Simulation summary

| Crystal | Symmetry | System | Theory | Result |
|---|---|---|---|---|
| orthorhombic BaMgF₄ | Cmc2₁, No. 36 | - | DFT-r2SCAN | vibrational free energy at 50 K 46 meV per atom; vibrational free energy at 100 K 44 meV per atom; vibrational free energy at 200 K 30 meV per atom; vibrational free energy at 298 K 8 meV per atom; vibrational free energy at 600 K -102 meV per atom; vibrational free energy at 1000 K -306 meV per atom |
| rhombohedral MgHfO₃ | R3c, No. 161 | - | DFT-r2SCAN | formation enthalpy -3.44 eV per atom |
| 4H-BaSrMn₂O₆ | - | - | r²SCAN+U and HSE06 | total (electronic + ionic) dielectric constant 20.8 |
| monoclinic Zn₃TeS₂ | Cc, No. 9 | electrons as charge carriers | r²SCAN+SOC | Seebeck coefficient S at T = 600 K and doping concentration 1e+18 cm⁻³ -355 μV K⁻¹; Seebeck coefficient S at T = 600 K and doping concentration 1e+19 cm⁻³ -172 μV K⁻¹; Seebeck coefficient S at T = 600 K and doping concentration 1e+20 cm⁻³ -54 μV K⁻¹ |